[harmonic transition-state theory on r²SCAN+rVV10//rev-vdW-DF2] reaction Ru(CH3)Cp(CO)2* → RuCp(CO)2* + CH3* on Ru(0001) precovered with 6.3 CH3 per nm², 1.59 nm² surface supercell (remark: the same calculation in rev-vdW-DF2 missed its lab check on clean surfaces' barriers; the layer rearranges into a higher form than its reference, and a lower one may exist; the search may have missed a lower arrangement of the layer; any barrier to entering the layer is left out; may be too fast, as any rise to the separated fragments isn't counted): log10 of the reactive sticking probability at 300 °C, assuming no blocking by the layer = -0.4
[harmonic transition-state theory on RPBE//rev-vdW-DF2] the reaction Mo(CH2CHCHCH2)3* → Mo(CH2CHCHCH2)2(CH2CHCHCH)* + H* on Mo(110) precovered with 11.4 O per nm², 1.75 nm² cell (remark: the layer has a lower arrangement that the search missed; a lower path may have been missed; any barrier to entering the layer is left out; may be too fast, as any rise to the separated fragments isn't counted): log10 of the reactive sticking probability at 300 °C, assuming no blocking by the layer = -10.0